Calculations on CoHg3Ti4 (P4/mmm) with DFT-r2SCAN (remark: doubtful: two programs disagree under PBEsol) yield a spin polarization around the Fermi energy of 27.64 % and a max. atomic spin moment m_s of 1.589 Bohr magnetons. Calculations on ZrRuSb (P31m) with rSCAN yield a density of states within about 0.2 eV of the Fermi energy of 0.442 states/eV per atom. With PBEsol+SOC, we obtain for Ag3AlCuTi (Amm2) a density of states within about 0.2 eV of the Fermi energy of 0.371 states/eV per atom. With DFT-r2SCAN, we obtain for Ga2PAs (Cm) (+3% biaxial strain in the (010) plane) a cell length a of 13.42 angstrom, a b-axis lattice constant of 3.879 angstrom, a unit cell dimension c of 7.011 angstrom, a volumetric mass density of 4.535 g cm⁻³, an average nearest-neighbor distance of 2.417 angstrom and a shortest bond length from As to its first coordination sphere of 2.456 angstrom. Calculations on IrNi3V4 (R-3m) with DFT-PBEsol yield a net magnetization of 0.14 μB per atom. Calculations on CrZn12 (Im-3) with DFT-r2SCAN (remark: not the ground state; doubtful; without LO-TO splitting) yield a highest optical phonon frequency at Γ of 249 1/cm. Calculations on FeIr3 (P63/mmc) (on the lattice of WIr3) with DFT (LDA) yield a density of states within about 0.2 eV of the Fermi energy of 1.381 states/eV per atom, a spin polarization around the Fermi energy of 45.04 % and a max. atomic spin moment m_s of 2.378 Bohr magnetons. With DFT-PBEsol, we obtain for Mg2RuH6 (Fm-3m) (+2% uniaxial strain along [111], other dimensions held) a calculated minimum direct energy gap of 2.974 eV. Calculations on Hf2V3Rh (R-3m) (+1% biaxial strain in the (0001) plane) with OFR2 yield a calculated electronic band gap of 0.00 eV. Calculations on AuBiSr (R3m) with r2SCAN+SOC (remark: doubtful: it includes the strain energy of another functional's geometry) yield an E_form of -0.78 eV atom⁻¹. With SOGGA, we obtain for Al2Ga6S3Se5 (P3m1) a calculated minimum direct energy gap of 1.400 eV. With DFT-PBEsol, we obtain for Mn2CuCd (F-43m) a volumetric mass density of 8.368 g cm⁻³, an average nearest-neighbor distance of 2.641 angstrom, a cell length a of 6.099 angstrom and an average Cd-site bond length (8 nearest neighbors) of 2.641 angstrom. Calculations on Ge3Ru4Ti (Pmmm) with DFT-HSE06 (remark: doubtful: it includes the strain energy of another functional's geometry) yield an E_form of -0.63 eV atom⁻¹. Calculations on C16H10ZnN4O2 (P-1) (P = 4 GPa) with HSE06+D3 yield a calculated electronic band gap of 3.19 eV. Calculations on Ag6AuPtSc4 (I4mm) with PET-OMat-S (machine-learned potential) yield a lowest zone-center optical phonon frequency (negative if imaginary) of 47.18 1/cm. With MACE-MPA-0 (machine-learned potential), we obtain for Fe3MnPdPt5 (Pmm2) (remark: not the ground state) an incompressibility of 197 GPa. With EAM (force field), we obtain for AgCu3 (P4/nmm) a mean atomic volume of 13.6 Å³/atom. With DFT-HSE06, we obtain for Ag2HgSe4Sn (Pmn21) (under uniaxial strain of +3% in the [010] direction) a calculated minimum direct energy gap of 0.454 eV. With DFT-HSE06, we obtain for CuO8P2Zn2 (P-1) ((100)-plane biaxial strain: -1.2%) a mean atomic volume of 11.1 Å³/atom. With SevenNet-l3i5 (machine-learned potential), we obtain for Bi6TeO12 (R-3) a mean atomic volume of 15.8 Å³/atom. Calculations on RuCo4Ni3 (C2/m) with DFT-PBEsol yield an E_form of 0.09 eV atom⁻¹. Calculations on Nb4TaC5 (I4/m) with BEEF-vdW yield a density of states within about 0.2 eV of the Fermi energy of 0.370 states/eV per atom. Calculations on CdSe4Te2Zn5 (P31m) ((0001)-plane biaxial strain: +0.8%) with vdW-DF3-opt2 yield a calculated electronic band gap of 0.69 eV. Calculations on InAl2B2As5 (R3m) with N12 yield a mean atomic volume of 19.7 Å³/atom.